First-principles data

When the point defect Os$_{\mathrm{Ta}}$ in Ta$_2$AlC (#194) is calculated with DFT (r2SCAN) (remark: not checked against measurements), the solution energy of Os relative to bulk Os and bulk Ta is 2.15 eV.

When an O atom (bonded to 3 In and 1 Ga; 3.45 Å from the defect) at interstitial H (charge +1; as a hydroxyl; nearest metals In at 2.5 Å, In at 2.5 Å, In at 2.7 Å, Zn at 3.0 Å and In at 3.3 Å) in a-In–Ga–Zn–O with cation ratio In:Ga:Zn = 2:1:2 is calculated with DFT (r2SCAN) (remark: not checked against measurements; a learned potential made the glass; without the cell's charged background, about 0.2 eV higher per unit of positive charge; with the core hole its sign may differ), the initial-state O 1s core-level binding energy shift relative to the O average in the defect-free film is 0.12 eV and the ΔE$_B$(O 1s, initial state) with respect to the same site in the defect-free cell is 0.33 eV.